First-principles data

HSE06 predicts that MgPdGa (space group P21/c) has a DOS near E_F (about ±0.4 eV) of 0.225 states/eV per atom.
TM predicts that TaMnNiRh (space group I-4m2) (on the lattice of TaMnIrRh) has a DOS near E_F (about ±0.4 eV) of 0.829 states/eV per atom and a maximum local spin moment of 3.194 Bohr magnetons.
r2SCAN predicts that Ta5C6 (space group No. 65) (remark: doubtful: the cells may differ in a second way, such as a distortion that only some of them made, so their differences needn't come from the stated change) has a DOS near E_F (about ±0.4 eV) of 0.167 states/eV per atom.
LDA predicts that W3TaSe8 (space group No. 44) (under uniaxial strain of +1.5% in the [100] direction, other dimensions fixed) has a DOS near E_F (about ±0.4 eV) of 0.280 states/eV per atom.
HISS predicts that Bi6Sn3Ce2La (space group No. 12) (under uniaxial strain of +3% in the [010] direction, other dimensions fixed) has a DOS near E_F (about ±0.4 eV) of 0.718 states/eV per atom.
r2SCAN predicts that Zr4VMo5Ir2 (space group Amm2) (+1.2% shear strain between [100] and [001]) has a DOS near E_F (about ±0.4 eV) of 0.761 states/eV per atom, a total energy per atom referenced to zero strain of 0.510 meV atom⁻¹ and a σ_shear of 0.770 GPa.
HSE06 predicts that Tl2Ta3S6 (space group No. 155) has a DOS near E_F (about ±0.4 eV) of 0.208 states/eV per atom.
PBEsol predicts that ZnAg2Au3 (space group No. 65) has a DOS near E_F (about ±0.4 eV) of 0.275 states/eV per atom.
r2SCAN gives Pd4Hf3Si4 (space group No. 71) (in the Hf3Ni4Si4 lattice) a DOS near E_F (about ±0.4 eV) of 0.240 states/eV per atom.
optPBE-vdW gives Co2Lu2Y2Mg3 (space group No. 12) (C2/m configuration, 75% heteroatomic pairs) a DOS near E_F (about ±0.4 eV) of 0.895 states/eV per atom.
optB88-vdW gives Ir4WMo3Zr4Hf4 (space group No. 215) a DOS near E_F (about ±0.4 eV) of 0.763 states/eV per atom.
optPBE-vdW predicts that Sr8CuN4 (space group R-3m) has a DOS near E_F (about ±0.4 eV) of 0.279 states/eV per atom.
vdW-DF-cx predicts that TaAl2C2 (space group No. 12) (Immm ordered phase) has a DOS near E_F (about ±0.4 eV) of 0.424 states/eV per atom.
r2SCAN predicts that VSiC2 (space group No. 156) has a DOS near E_F (about ±0.4 eV) of 0.354 states/eV per atom.
TASK predicts that NiVSi (space group No. 62) has a DOS near E_F (about ±0.4 eV) of 0.700 states/eV per atom.
PBEsol predicts that RuHfGe (space group No. 62) has a DOS near E_F (about ±0.4 eV) of 0.459 states/eV per atom.
HSE06 predicts that Ti4CoCu8Al3 (space group P4/mmm) (+1.6% biaxial strain in the (001) plane) (remark: doubtful: the cells may be in different spin or electronic states, so their differences needn't come from the stated change) has a DOS near E_F (about ±0.4 eV) of 0.394 states/eV per atom, a spin polarisation of the electronic states near the Fermi level of 8.44 % and a maximum local spin moment of 2.214 Bohr magnetons.
r2SCAN gives CrCa2O4 (space group No. 139) (ferromagnetically ordered) a DOS near E_F (about ±0.4 eV) of 0.308 states/eV per atom, a spin polarisation of the electronic states near the Fermi level of 99.92 % and a maximum local spin moment of 1.922 Bohr magnetons.
PBEsol predicts that ReTe2 (space group Pa-3) has a DOS near E_F (about ±0.4 eV) of 1.023 states/eV per atom.
r2SCAN gives Au2PdNi3Ta2 (space group No. 72) (Ibam configuration, 50% heteroatomic pairs) a DOS near E_F (about ±0.4 eV) of 0.707 states/eV per atom and an energy relative to the C222 ordering of -6.663 meV atom⁻¹.
r2SCAN gives Ni5Cu5Co2 (space group No. 12) (remark: doubtful: the average over energy may be far from the value at the Fermi level itself, and can even change the other way) a DOS near E_F (about ±0.4 eV) of 0.840 states/eV per atom.
HSE06 gives SnSc6GeS4 (space group No. 12) (uniaxial [010] strain of -2%) a DOS near E_F (about ±0.4 eV) of 0.405 states/eV per atom.
r2SCAN gives Pd6TaSc (space group No. 65) a DOS near E_F (about ±0.4 eV) of 0.481 states/eV per atom and an energy relative to the P4/mmm ordering of 1.575 meV atom⁻¹.
PBEsol predicts that Y6SiGe5 (space group No. 5) (in the Zr6SiGe5 lattice) has a DOS near E_F (about ±0.4 eV) of 0.604 states/eV per atom.
HSE06 gives Ga2RuNiZr8 (space group No. 89) a DOS near E_F (about ±0.4 eV) of 0.954 states/eV per atom.
LDA gives RhIrBaO6 (space group No. 149) a DOS near E_F (about ±0.4 eV) of 0.648 states/eV per atom.
HSE06 gives Ti2VSi3C6 (space group No. 156) (uniaxial [11-20] strain of +1%) a DOS near E_F (about ±0.4 eV) of 0.179 states/eV per atom.
TM gives MoNb2TaS8 (space group No. 25) (uniaxial [100] strain of +0.5%) a DOS near E_F (about ±0.4 eV) of 0.569 states/eV per atom.
r2SCAN predicts that HfGe (space group No. 62) has a DOS near E_F (about ±0.4 eV) of 0.263 states/eV per atom, a modulus of rigidity (Hill average) of 71.42 GPa, an aggregate Young's modulus Y (VRH) of 182.5 GPa, a ν_VRH of 0.278, a longitudinal sound velocity v_l (polycrystalline) of 4.497 km/s and a v_t (polycrystal) of 2.494 km/s.
SCAN gives Co4TaGe6 (space group No. 121) (remark: doubtful: the average over energy may be far from the value at the Fermi level itself, and can even change the other way) a DOS near E_F (about ±0.4 eV) of 0.495 states/eV per atom.
SCAN predicts that SnHfSe2Te2 (space group No. 6) ((001) plane strained biaxially by -2%) has a DOS near E_F (about ±0.4 eV) of 0.254 states/eV per atom.
SCAN gives TiAlO3 (space group Pnma) (+4.5% biaxial strain in the (001) plane) a DOS near E_F (about ±0.4 eV) of 0.240 states/eV per atom, a spin polarisation of the electronic states near the Fermi level of 99.86 % and a maximum local spin moment of 0.952 Bohr magnetons.